MoSbBr in P-6m2 was studied in LDA, where its N(E) within ~0.2 eV of EF equals 1.034 states/eV per atom.
Within MS2, antiperovskite InSc3N in Pm-3m (-0.5% biaxial strain in the (001) plane) is found to have a N(E) within ~0.2 eV of EF of 0.487 states/eV per atom.
Within LDA, TiS2 in P-3m1 (+1.5% biaxial strain in the (0001) plane, other dimensions held) (remark: doubtful) is found to have a N(E) within ~0.2 eV of EF of 0.185 states/eV per atom.
Within PBE, CuGaRbAs2 in P-4m2 (at 2 GPa) (remark: doubtful) is found to have a N(E) within ~0.2 eV of EF of 0.215 states/eV per atom.
Within rSCAN, hcp Ru in P63/mmc (-2.4% biaxial strain in the (10-10) plane, other dimensions held) is found to have a N(E) within ~0.2 eV of EF of 0.738 states/eV per atom and an average vF of 7.361 10⁵ m/s.
Ni3Pd3GeSi2 in Pm (-1.5% uniaxial strain along [100]) was studied in PBEsol, where its N(E) within ~0.2 eV of EF equals 0.249 states/eV per atom, its strain energy equals 1.040 meV atom⁻¹ and its uniaxial stress (+ tensile, − compressive) equals -1.863 GPa.
TiHfN2 in P-6m2 was studied in PBEsol, where its N(E) within ~0.2 eV of EF equals 0.630 states/eV per atom, its average vF equals 2.898 10⁵ m/s, its spin polarisation near the Fermi level equals 13.07 % and its maximum site-projected spin moment equals 0.399 μB.
Pb2CGe in P3m1 was studied in SCAN (remark: doubtful), where its N(E) within ~0.2 eV of EF equals 0.275 states/eV per atom.
InCuPdCo in F-43m was studied in LDA (remark: doubtful), where its N(E) within ~0.2 eV of EF equals 1.075 states/eV per atom, its spin polarisation near the Fermi level equals -51.05 % and its maximum site-projected spin moment equals 0.652 μB.
Within PBEsol, L10 FeNi in P4/mmm is found to have a N(E) within ~0.2 eV of EF of 0.621 states/eV per atom, an average vF of 4.495 10⁵ m/s, a spin polarisation near the Fermi level of -34.94 % and a maximum site-projected spin moment of 2.562 μB. In experiments on Fe0.5Ni0.5 (alloy, Fm-3m), the ordered moment is 2.6 μB (for Fe, neutron diffraction and magnetometry).
Within LAK, WSiO4 in F-43m is found to have a N(E) within ~0.2 eV of EF of 0.942 states/eV per atom.
Within vdW-DF2, MnCo2Fe3 in P-3m1 is found to have a N(E) within ~0.2 eV of EF of 0.868 states/eV per atom, a spin polarisation near the Fermi level of 29.44 % and a maximum site-projected spin moment of 2.661 μB.